Simulation summary

[DFT-r2SCAN] Cs2WO2Cl2F2 [Imm2]: crystal density = 4.59 g/cm^3, energy above the lowest-energy combination of other phases = 29 meV atom⁻¹, cohesive energy (E_coh) = 4.59 eV/atom
[a photodiode's simulation (drift-diffusion, with HSE06's gap and AMSET on r²SCAN's bands)] AgZn2InS4 [I-4], wavelength: 405, thickness: 500, diameter: 20, bias: 1.2, gap: HSE06, bands: semilocal: QE at 405 nm = 97 %, saturation photocurrent density = 6286.0 A/cm²
[DFT-HSE06] rock-salt SnTe [Fm-3m]: electron complexity factor (HSE06) = 2.8, HSE06 electron effective mass along the lightest direction = 0.14 m0, HSE06 electron effective mass along the heaviest direction = 0.14 m0, min[E_CB2(k) − E_CB1(k)] for k near the CBM (HSE06) = 0.37 eV, assured n-type complexity factor calculated with the HSE06 hybrid functional = 2.8, assured DOS mass md* for electrons from HSE06 = 0.27 m0
[DFT-r2SCAN] Hf4Ta3Mo4Os [R3m], wavelength: 633, thickness: 10: b* = 1, chroma √(a*² + b*²) = 1, total solar absorptance of a smooth, flat surface = 37 %, daylight transmittance at a film thickness of 10 nm = 11 %, width of the hyperbolic energy window = 0.00 eV, polarization-dependent reflectance difference (633 nm) = 0 points
[DFT-r2SCAN] Ho2ZnIn3 [P3m1]: bulk modulus = 69 GPa
[DFT-HSE06] Ti2OBr6 [Pa-3]: calculated bandgap energy = 4.02 eV
[DD-RSH-CAM with spin-orbit coupling] LiPbZrVO6 [R3]: calculated Eg^dir − Eg (DD-RSH-CAM) = 0.28 eV
[HSE06 with spin-orbit coupling] KHgI3 [Pna21]: CBM k-linear spin-splitting strength (HSE06+SOC) = 0.17 eV Å, overall single-axis fraction of the CBM spin texture (HSE06) = 97 %, difference between the minimum direct gap and the fundamental gap (HSE06+SOC) = 0.00 eV, overall single-axis fraction of the VBM spin texture (HSE06) = 58 %, valley splitting at the valence band maximum (HSE06) = 0.000 meV
[r²SCAN+U] Cs3MoO4 [Pnma]: rigidity modulus = 5 GPa, elastic modulus = 15 GPa
[DFT-r2SCAN] Zn2SiS2 [Cm]: calculated direct gap Eg^dir = 1.35 eV
[r²SCAN+rVV10] AgCdInS3 [Cm], (100) surface (remark: may be polar): surface energy per unit area = 0.66 J/m²
[DFT-r2SCAN] PtAuAl4 [P4/mmm]: mean atomic volume = 17.6 A^3/atom